First-principles data

Crystal  Space group  Case  Method  Remark  Formation energy E_f [eV]
RuRhCoAl  P3m1  neutral N interstitial, 36-atom cell, from the pure elements  GGA-PBEsol  -  -0.23
NiSe2V2O10  P-1  neutral O vacancy (site 5 of 5), 30-atom cell, μi = μi(pure element)  r²SCAN  -  3.38
Fe15Si  Pm-3m  neutral Fe vacancy (site 2 of 4), Fe-rich limit, 32-atom supercell  GGA-PBEsol  -  2.30
Sc3HfCu2  P4/mmm  neutral Cu vacancy, 24-atom cell, from the pure elements  PET-MAD-S 1.6 (machine-learned potential)  -  1.17
Pd9Hf2Mg  P4/mmm  neutral Pd vacancy (site 4 of 4), 24-atom cell, μi = μi(pure element)  PET-OMAD-S (machine-learned potential)  -  1.83
AlGaCuTa  Pmmm  neutral Ta vacancy, 32-atom cell, μi = μi(pure element)  HSE06  doubtful: it includes the strain energy of another functional's geometry  1.05
CaPt3P  I4mm  neutral P interstitial, 25-atom cell, from the pure elements  PET-OMat-S (machine-learned potential)  doubtful: the cell, or its vacuum, may be too small for this result  2.30
Al2NiRu2  I4mm  neutral Al-on-Ru antisite (next to 8 Al, 1 Ni and 5 Ru), 25-atom cell, μi = μi(pure element)  HSE06  doubtful: it includes the strain energy of another functional's geometry  0.13